{"compound": "MgScPd₄Ga₂", "space_group": "P4/mmm", "system": "Ag replacing Pd, 1/16 substitution", "method": "DFT-PBEsol", "substitutional energy [eV]": 1.14}
{"compound": "Pb₄S₂TeSe", "system": "atomically thin sheet", "method": "DFT-PBEsol", "effective mass of electrons [m0]": 0.16}
{"compound": "MgTaIr2", "space_group": "P4/mmm", "system": "neutral Ir vacancy, 32-atom cell", "method": "v2-sregTM", "N(E) within ~0.4 eV of EF [states/eV per atom]": 0.573}
{"compound": "Rh₂AgAu₃Zn₆", "space_group": "I4mm", "method": "r2SCAN+SOC", "N(E) within ~0.4 eV of EF [states/eV per atom]": 0.252, "energy of mixing ΔE_mix (reference states: RhAu₂Zn₃ and RhAg₂Zn₃, both in space group P4/mmm) [meV atom⁻¹]": -9.524}